| crystal | symmetry | method | result |
|---|---|---|---|
| tetragonal Ba2CdGe2O7 | No. 113 | r2SCAN+rVV10 | density 5.20 g/cm³; energy above competing phases -6 meV/atom; cohesive energy 5.13 eV/atom |
| tetragonal NdMn12 | No. 119 | r2SCAN | density 6.23 g/cm³; energy above competing phases 11 meV/atom; states at Fermi level 0.44 per eV per atom |
| orthorhombic WRu6Al5 | No. 65 | r2SCAN | density 9.46 g/cm³; energy above competing phases -6 meV/atom; cohesive energy 6.00 eV/atom; states at Fermi level 0.52 per eV per atom |
| cubic TaNiAl | No. 216 | r2SCAN | density 9.39 g/cm³; cohesive energy 5.78 eV/atom |